Simulation summary

Calculations on a pair made of germanium at the aluminum position and magnesium at the aluminum position in α-alumina (charge -1, spin 1/2, about C3 symmetry, nucleus: O with 2 Al at 1.83 to 1.84 Å, 1 Ge at 2.02 Å and 1 Mg at 2.11 Å, 2.02 Å from the atom with the most spin, mean of 3 alike) with DFT-HSE06 (remark: this charge is never the stable one) yield a net p-electron spin within the atom's projector augmented-wave sphere of 0.045 electrons.
With DFT-HSE06, we obtain for Sn on Hf's site next to Ti on Hf's site in monoclinic HfO2 in P21/c (charge +1, spin 1/2, about C1 symmetry, nucleus: O with 1 Ti at 2.06 Å, 1 Hf at 2.23 Å and 1 Sn at 2.27 Å, with the most spin) a net p-electron spin within the atom's projector augmented-wave sphere of 0.670 electrons.